Calculated properties

r2SCAN run on CdHgZn2S4 in Cm, neutral Hg-on-Cd antisite, under +1% of biaxial strain in the (10-10) plane, 32-atom cell, from the pure elements finished: formation enthalpy = 1.2 eV
BLYP run on half-Heusler IrMnSb, neutral interstitial Sb, 24-atom cell, from the pure elements (remark: doubtful: it includes the strain energy of another functional's geometry) finished: formation enthalpy = 3.9 eV
PET-MAD-S 1.6 (machine-learned potential) run on Ba3Al2Si2 in Immm, neutral Al vacancy, 35-atom cell, from the pure elements finished: formation enthalpy = 1.4 eV
PET-OMat-S (machine-learned potential) run on inverse Heusler Mn2RuSi in F-43m, neutral vacancy on the Mn sublattice (next to 4 Mn and 4 Ru), 32-atom cell, from the pure elements finished: formation enthalpy = 1.9 eV
PBEsol run on Be12Ti in C2/m, neutral vacancy on the Be sublattice (12-fold site), 26-atom cell, Be-rich (remark: doubtful: it includes the strain energy of another functional's geometry) finished: formation enthalpy = 1.7 eV
MACE-MPA-0 (machine-learned potential) run on PbSiC2 in P3m1, neutral vacancy on the Pb sublattice (site 1 of 2), 32-atom cell, from the pure elements finished: formation enthalpy = -5.5 eV
rSCAN run on WGeSi in Cmcm, neutral Ge antisite on the Si site, 36-atom cell, from the pure elements (remark: doubtful: it includes the strain energy of another functional's geometry) finished: formation enthalpy = 0.6 eV
PBE run on delta-Al3Ni2 in P-3m1, neutral Al vacancy (11-fold site), 30-atom cell, Ni-rich finished: formation enthalpy = 1.9 eV
optB88-vdW run on ZrTiSi4 in Amm2, neutral vacancy on the Ti sublattice, 30-atom cell, from the pure elements (remark: doubtful: it includes the strain energy of another functional's geometry) finished: formation enthalpy = 2.5 eV
PBE run on MnP-type platinum silicide, neutral vacancy on the Si sublattice, 32-atom cell, Si-rich finished: formation enthalpy = 0.7 eV
PBEsol run on Mg2Zn5O7 in R3m, neutral O vacancy (site 3 of 7), 42-atom cell, from the pure elements finished: formation enthalpy = 3.8 eV
RPBE run on GeSi3C3Sn in P3m1, neutral Sn antisite on the Ge site, 32-atom cell, from the pure elements (remark: doubtful: it includes the strain energy of another functional's geometry) finished: formation enthalpy = 1.6 eV
LDA run on Hf3TiO8 in I-42m, neutral O interstitial, 24-atom cell, from the pure elements (remark: doubtful: it includes the strain energy of another functional's geometry) finished: formation enthalpy = 0.9 eV
PBEsol run on LaCo2B2 in I4/mmm, neutral B vacancy, 25-atom cell, from the pure elements finished: formation enthalpy = 2.5 eV
PBEsol run on FeSi-type ruthenium monosilicide in P213, neutral Ru antisite on the Si site, 32-atom cell, Si-rich finished: formation enthalpy = 4.5 eV
PBEsol run on Zr3O in P6322, neutral vacancy on the O sublattice, 24-atom cell, Zr-rich finished: formation enthalpy = 0.1 eV
r²SCAN+D3(BJ) run on t-selenium, neutral Cu interstitial, 27-atom cell, from the pure elements (remark: doubtful: it includes the strain energy of another functional's geometry) finished: formation enthalpy = 1.4 eV
LDA run on ZrSi2 (zirconium disilicide) in Cmcm, neutral B interstitial, 30-atom cell, Si-rich (remark: doubtful: it includes the strain energy of another functional's geometry) finished: formation enthalpy = 2.4 eV
revTPSS run on Zn2InGa3O8 in R-3m, neutral Li interstitial, 28-atom cell, from the pure elements (remark: doubtful: it includes the strain energy of another functional's geometry) finished: formation enthalpy = -0.2 eV
rSCAN run on Na3As in P63/mmc, neutral H interstitial, 24-atom cell, Na-rich (remark: doubtful: it includes the strain energy of another functional's geometry) finished: formation enthalpy = 1.0 eV
LDA run on WMoSe2S2 in P-6m2, neutral W-on-Se antisite, 24-atom cell, from the pure elements (remark: doubtful: it includes the strain energy of another functional's geometry) finished: formation enthalpy = 6.1 eV
LDA run on SnGeSeTe in R3m, neutral Cu interstitial, 28-atom cell, from the pure elements (remark: doubtful: it includes the strain energy of another functional's geometry) finished: formation enthalpy = 1.0 eV
PBE+D3(BJ) run on Ga2Al3Sb5 in Cm, neutral vacancy on the Sb sublattice (site 4 of 5), 30-atom cell, from the pure elements (remark: doubtful: it includes the strain energy of another functional's geometry) finished: formation enthalpy = 3.5 eV
MACE-MPA-0 (machine-learned potential) run on Ge3C in P-4m2, neutral vacancy on the Ge sublattice (next to 4 Ge), 32-atom cell, Ge-rich (remark: doubtful: it relaxed to a cell whose proportions differ from the given one's by over 8%) finished: formation enthalpy = -0.8 eV